DFT results

At the PET-OMAD-S (machine-learned potential) level, HfZrTaSe6 in R3 (remark: doubtful: it includes the strain energy of another functional's geometry) shows a formation energy from the elements of -1.14 eV atom⁻¹.

At the vdW-DF level, the neutral S<sub>Se</sub> defect (site 2 of 5) in monoclinic TiPt<sub>3</sub>S<sub>3</sub>Se<sub>5</sub> in #8 (supercell of 24 atoms) shows a theoretical occupied-unoccupied gap of 0.182 eV.

According to r2SCAN, the tetragonal Ba<sub>2</sub>IrO<sub>4</sub> (100) surface in #139 (6.0-Å-thick slab) has a DOS near E<sub>F</sub> (about ±0.2 eV) of 0.805 states/eV per atom.

At the PBEsol level, the neutral v<sub>Rh</sub> defect in triclinic La<sub>3</sub>Rh<sub>2</sub>In<sub>3</sub> in #2 (supercell of 32 atoms) shows a DOS near E<sub>F</sub> (about ±0.4 eV) of 0.645 states/eV per atom.

At the r2SCAN level, the neutral v<sub>Sn</sub> defect in hexagonal Hf<sub>2</sub>Fe<sub>3</sub>Sn in #194 (36 atoms per supercell, pure elements as reference) shows a formation energy of 3.14 eV.

At the LDA level, the tetragonal LiFeCl<sub>4</sub> (100) surface in #82 (8.4-Å-thick slab) shows an IP of 7.25 eV.

According to r2SCAN, the Pt<sub>Rh</sub> defect in rhombohedral Zr<sub>4</sub>RhCu<sub>3</sub> in #166 (1 out of 4) has a unit cell dimension a of 4.610 Å, a cell parameter along the c axis of 22.75 Å, a ⟨d⟩ from the doped site to its 8 NNs of 2.843 Å and an atomic volume change ΔΩ/Ω<sub>0</sub> of 0.415 %.

At the PET-OMat-S+D3(BJ) (machine-learned potential) level, monoclinic ordered Hf<sub>0.6</sub>Zr<sub>0.4</sub>S<sub>0.2</sub>Se<sub>1.8</sub> in #8 shows a bulk modulus K of 40 GPa.

At the r2SCAN+SOC level, the Si<sub>As</sub> defect (8-fold site) in tetragonal La<sub>2</sub>Ir<sub>4</sub>InAs<sub>3</sub> in #115 (1 out of 12) (remark: doubtful: it includes the strain energy of another functional's geometry) shows a substitution energy E<sub>sub</sub> of -0.21 eV.

According to DD-PBE0, rhombohedral RaB<sub>2</sub>PbO<sub>6</sub> in #148 has a theoretical maximum gap around the Fermi energy of 4.494 eV and a theoretical occupied-unoccupied gap of 4.494 eV.

At the HSEsol level, monoclinic Mg<sub>2</sub>CdHg<sub>4</sub>Te<sub>7</sub> in #8 shows a theoretical maximum gap around the Fermi energy of 0.599 eV and a theoretical occupied-unoccupied gap of 0.599 eV.

At the HSE06 level, the (11-20) surface of RhPd in P3m1 (6.8 Å film) (remark: doubtful) shows a DOS near E<sub>F</sub> (about ±0.2 eV) of 0.796 states/eV per atom.

According to r2SCAN, orthorhombic Ca<sub>3</sub>Ag<sub>2</sub>Zn in #65 (remark: doubtful: it includes the strain energy of another functional's geometry) has a formation energy from the elements of -0.25 eV atom⁻¹.

At the HSE06 level, cubic Pd<sub>4</sub>MgAl<sub>3</sub> in #229 shows a DOS near E<sub>F</sub> (about ±0.4 eV) of 0.287 states/eV per atom.

At the r2SCAN+SOC level, Au4InSn2 in Pbam shows a theoretical band gap E<sub>g</sub> of 0.00 eV.

At the BEEF-vdW level, the neutral O<sub>i</sub> defect in trigonal Zr<sub>2</sub>Ta<sub>3</sub>WC<sub>6</sub> in #164 (36 atoms per supercell, pure elements as reference) (remark: doubtful: it includes the strain energy of another functional's geometry) shows a formation energy of 1.60 eV.

At the rVV10 level, monoclinic WMo<sub>2</sub>S<sub>5</sub>Te in #8 shows a hole eff. mass (directional harmonic avg.) of 0.879 m_0, a modulus of rigidity (Hill average) of 31.32 GPa, an E<sub>Hill</sub> of 78.24 GPa and an isotropic Poisson ratio (VRH) of 0.249.

According to SevenNet-l3i5 (machine-learned potential), the neutral Sb<sub>Sc</sub> defect in tetragonal ScPd<sub>6</sub>Sb in #123 (32 atoms per supercell, pure elements as reference) has a formation energy of 1.87 eV.

According to EAM (force field), tetragonal Ti<sub>2</sub>TaNi<sub>2</sub>Al<sub>5</sub> in #127 (remark: doubtful: it relaxed to a cell whose proportions differ from the given one's by over 8%) has a volume of 16.1 Å³/atom.

At the HISS+SOC level, the (010) surface of In3BAs2Sb2 in Cm (4.2 Å film) shows a theoretical band gap E<sub>g</sub> of 1.93 eV.

According to optB88-vdW, an isolated sheet of trigonal Ag<sub>2</sub>HfCl<sub>6</sub> in #162 (thickness 1 layer) (remark: doubtful: it includes the strain energy of another functional's geometry) has a formation energy from the elements of -1.40 eV atom⁻¹.

According to PBEsol, tetragonal Cd<sub>4</sub>FeOSe<sub>4</sub> in #82 has a DOS near E<sub>F</sub> (about ±0.2 eV) of 0.451 states/eV per atom, a spin polarisation of the electronic states near the Fermi level of -98.29 %, a modulus of rigidity (Hill average) of 15.41 GPa, an E<sub>Hill</sub> of 42.67 GPa, a single-crystal elastic constant C11 of 77.43 GPa and a single-crystal elastic constant C12 of 49.89 GPa.

According to LDA, the (010) surface of AgSn2Se3 in Immm (11.4 Å film) (remark: doubtful: it includes the strain energy of another functional's geometry) has a γ<sub>surf</sub> of 0.39 J/m2.

At the SCAN+rVV10 level, the trigonal MgPb<sub>2</sub>SSe<sub>2</sub> (11-20) surface in #156 (10.2-Å-thick slab) shows an IP of 5.06 eV.